Calculated properties

Calculations on the transition-state structure for P diffusing into the Ru(10-10) slab (1.4 P atoms/nm², between its most stable site on the surface and that 2.15 to 4.3 Å deep) with rev-vdW-DF2 (remark: the saddle leads to a state with a displaced host atom) yield a height of P above the clean surface's top atoms of -3.31 Å, a distance from P to the nearest Ru of 2.10 Å and a Bader charge of P of 0.21 e.

Calculations on the etch step (*N)2(*NH)SiBr + H2O(g) → (*N)2(*NH)Si(OH) + HBr(g) (H2O replacing Br) on β-Si₃N₄(0001) with NH₂ and NH coverages of 6.0 and 6.0 nm⁻² (1.50 nm² cell) with r2SCAN+rVV10 yield a length of the new Si-O bond in the product of 1.66 Å.

With rev-vdW-DF2, we obtain for gaseous Al3Dy(Me)12 (from the crystal with space group P21/c, 8 formula units per primitive cell) a dipole moment of 0.01 D, a mean Al-C bond length of 2.040 Å, a mean Dy-C bond length of 2.511 Å and a mean bridged Al-Dy distance of 3.063 Å.

Calculations on the reaction Al(Me-amd)(C2H5)* → Al(Me-amd)* + C2H5* on Al/Cu-terminated η2-CuAl(001) (axes b < c < a) (Me-amd: N,N'-dimethylacetamidinate) with optB88-vdW//rev-vdW-DF2 (remark: this method puts whole depositions too far uphill) yield a reaction energy (each species adsorbed separately) of 0.63 eV.

Calculations on the ligand transfer Cl* + Ga(CH3)3 → CH3* + GaCl(CH3)2, which hands CH3 to a top Hf atom (originally bonded to 4 O and 3 Cl) on chlorinated monoclinic HfO2(-111), with 9.2 Cl per nm² (1.31 nm² cell) with r2SCAN+rVV10 (remark: includes the strain of a crowded layer) yield a zero-point correction to the adsorption energy before reaction of 0.04 eV.

With HSE06 on r2SCAN geometries, we obtain for an O atom (bonded to 1 In and 2 Ga; 3.61 Å from the defect) (the higher in coupling of 2 such) at an O vacancy with one H 2.7 Å away (charge -1; as H on metal; the missing O was bonded to 1 In and 2 Ga; the metals nearest to the vacant site are Ga at 0.8 Å, In at 2.3 Å, Ga at 2.8 Å, Ga at 3.2 Å and Ga at 3.5 Å) in amorphous In-Ga oxide (In:Ga = 1:2) (remark: such values missed their lab check; a learned potential made the glass; metals trap two of the electrons, and in HSE06 such forms are almost never as stable as charge +1) a quadrupole coupling C_Q of ¹⁷O of 6.31 MHz.

Calculations on a defect pair of interstitial H and Ge substituting for Si in alpha-quartz O₂Si (P3₂21, no. 154) (net spin 1 μB at charge 0 and 0 μB at charge -1) with DD-r2SCAN (remark: it has rearranged away from the named sites; one charge is never the lowest (negative U); such barriers missed their lab check, and real ones can be far lower) yield a classical capture barrier from the configuration-coordinate curves (electron capture at charge 0) of 1.73 eV and a Marcus capture barrier (electron capture at charge 0) of 0.72 eV.

Calculations on Ca diffusion via vacancies in AlCTi₂ (P6₃/mmc, no. 194) (on Al's site, paired with a vacancy of Al) with PBEsol on r2SCAN geometries (remark: the same calculation in r2SCAN missed its lab check; a structure wasn't relaxed in its final electronic state) yield an activation energy of diffusion at a fixed vacancy concentration of 0.80 eV.

Calculations on the reaction AlH(N(CH3)2)2* → Al(N(CH3)2)2* + H* on Al/Cu-terminated θ-CuAl2(101) with RPBE//rev-vdW-DF2 yield an activation barrier from the adsorbed reactant of 0.33 eV and an energy of the transition state relative to the gas-phase reactant of -0.53 eV.

Calculations on CCHCHC(O)CCHCHC* dissociation into CCHCHCO* and CCHCHC* on Pt(111) with rev-vdW-DF2 (remark: not checked against measurements) yield a reaction energy (each species adsorbed separately) of -0.47 eV.

With HSE06 on r2SCAN geometries, we obtain for a Zn atom (bonded to 4 O; 3.31 Å from the defect) at interstitial H (charge -1; as H on metal; nearest metals In at 1.9 Å, In at 2.0 Å, Zn at 2.3 Å, Zn at 2.8 Å and In at 3.2 Å) in amorphous In-Ga-Zn oxide (In:Ga:Zn = 3:1:2) (remark: such values missed their lab check; a learned potential made the glass; usually not the lowest form at this charge) a quadrupole coupling C_Q of ⁶⁷Zn of 11.1 MHz.

With r2SCAN, we obtain for an unsupported nanowire of diameter 0.74 nm with its axis along [111], made of AlMo₃ (Pm-3n, no. 223) (24 atoms per repeat, as Al6Mo18) a share of the bulk's bonds lost in the ideal cut (bonds of up to 3.32 Å) of 37 % and a share of undercoordinated atoms in the ideal cut of 88 %.

With ωB97M-V/SMD//B3LYP-D4 with 12 explicit outer waters, we obtain for the [Ga(C₆H₈N₃O₂)(H₂O)₃]2+ cation in aqueous media (octahedral, singlet, ligand bound by 1 amine N, 1 carboxyl O and 1 ring N, protonated at ring N; ligand, in any protonation state: L-histidinate) a total intrinsic atomic orbital charge on the outer waters of 0.46 e.

With rev-vdW-DF2//r2SCAN+rVV10, we obtain for the etch step (*C)3Si• + PF5(g) → (*C)3SiF + PF4(g) (the dangling bond taking F from PF5) on H-terminated 4H-SiC(0001) (one H per surface Si atom) (0.98 nm² cell) (remark: r2SCAN+rVV10 missed its lab check on barriers; on the hexagonally stacked one of this polytype's two terraces; semilocal DFT tends to lower or remove radicals' barriers) an activation barrier (from the adsorbed state) of 0.45 eV, a transition-state energy (relative to the separated reactants) of 0.25 eV, a reverse barrier (from the adsorbed products) of 1.61 eV and an overall barrier (largest rise from any state to a later one, desorption included) of 0.45 eV.

Calculations on gaseous GaMe2(dmp) (name: (3-dimethylaminopropyl)dimethylgallium) with G0W0@ωB97X-D3(BJ)//ωB97X-D3(BJ) (remark: not checked against measurements) yield a binding energy of occupied level 20 (counted from the highest, with levels of like energy grouped) of 23.7 eV, a binding energy of occupied level 21 (counted from the highest, with levels of like energy grouped) of 23.9 eV, a binding energy of occupied level 22 (counted from the highest, with levels of like energy grouped) of 23.9 eV, a binding energy of occupied level 23 (counted from the highest, with levels of like energy grouped) of 24.0 eV, a binding energy of occupied level 24 (counted from the highest, with levels of like energy grouped) of 24.8 eV and a binding energy of occupied level 25 (counted from the highest, with levels of like energy grouped) of 29.4 eV.

Calculations on an O atom (of a hydroxyl; neighbours Ga at 1.85 Å (which has 4 O), In at 2.22 Å (6 O); H at 0.969 Å; 0.97 Å from the defect) at interstitial H (charge +1; as a hydroxyl; nearest metals Ga at 2.5 Å, In at 2.7 Å, Ga at 2.8 Å, In at 3.1 Å and Ga at 3.2 Å) in amorphous In-Ga-Zn-O (In:Ga:Zn = 1:4:1) (1 eV broadening, energy scale calibrated to ZnO's measured peak) with r2SCAN with half a core hole (remark: such values missed their lab check; a learned potential made the glass) yield an onset of the O K-edge absorption (where the cross-section reaches 0.25 Mb) of 534.15 eV, a centroid of the O K-edge absorption (over 528 to 548 eV) of 540.24 eV and a peak energy of the O K-edge absorption (the only peak) of 539.3 eV.

With r2SCAN with HSE06 band edges, we obtain for Y substituting for Nb in trigonal LiNbO₃ (remark: less sure for a partly filled d or f shell; the host's gap is unsure; the carriers probably lie mostly on the host's atoms) a transition level above valence band (0/-2) of 1.42 eV and a transition level below conduction band (0/-2) of 3.61 eV.

Calculations on a single Au adatom on monolayer h-BN under 3% of biaxial tension with r2SCAN+rVV10 yield a distance to the nearest N atom (at its lowest site) of 2.36 Å, a height above the clean surface's outermost atom (at its lowest site) of 2.37 Å, a Bader charge (at its lowest site) of -0.12 e and a magnitude of its Hirshfeld spin moment (at its lowest site) of 0.80 μB.

Calculations on an O atom (bonded to 1 Ga and 2 Zn at 1.82 to 1.98 Å) in amorphous In-Ga-Zn oxide (In:Ga:Zn = 5:1:6) (defect-free, quenched sample 6) with HSE06 on r2SCAN geometries (remark: such values missed their lab check; a learned potential made the glass) yield a quadrupole coupling C_Q of ¹⁷O of 4.16 MHz.

With r2SCAN, we obtain for H_O-doped MgZnO₂ (Pmc2_1, 1.56% of O sites, 6.6×10^20 cm^-3) (ordered alloy, periodic array of neutral dopants, site beside 2 Mg and 2 Zn, at the undoped r2SCAN lattice, site symmetry m, no spin-orbit coupling) (remark: not checked against measurements; another form is close in energy, and other methods may prefer it) a Fermi level above the conduction band edge (undoped host with as many electrons in rigid bands) of 0.752 eV and a density of states at the Fermi level (undoped host with as many electrons in rigid bands) of 1.6e+21 per eV per cm³.

Calculations on the gas-phase abstraction SiH(CH3)3 + Cl → Si(CH3)3 + HCl with PW6B95-D3(BJ)//ωB97X-D3(BJ) yield a reaction enthalpy at 298 K of -39.9 kJ/mol.

With r2SCAN on r2SCAN+rVV10 geometries, we obtain for 2H-WSe₂ (P63/mmc) with 6.25% of the Se atoms replaced by Br (2.0×10²¹ cm⁻³) (bulk layered crystal, periodic array of neutral dopants, at the undoped r2SCAN+rVV10 lattice, no spin-orbit coupling) (remark: the same calculation in HSE06 missed its lab check) a theoretical change in the band gap (undoped host with as many electrons in jellium) of -0.010 eV.

With CCSD(T)//ωB97X-D3(BJ), we obtain for the gas-phase ion-pair formation e⁻ + Ag(MeCp) → Ag⁺ + MeCp⁻ + e⁻ (remark: not checked against measurements) a thermochemical threshold energy at 0 K of 7.41 eV.

With TASK on r2SCAN+rVV10 geometries, we obtain for a wurtzite Al₀.₆₇Sc₀.₃₃N(0001) film sandwiched between two Pt(111) electrodes under short-circuit boundary conditions (8 cation planes thick, ordered alloy with zigzag chains of the rarer cation, fcc Pt strained to fit the film, abrupt single-domain model, with Hf in place of all the outermost cations at its top interface, at the bottom electrode) (remark: the same calculation in r2SCAN+rVV10 missed its lab check; includes any change in the interface's bonding) a change in the electron barrier on polarization switching (pointing away from the electrode minus toward it) of -0.39 eV.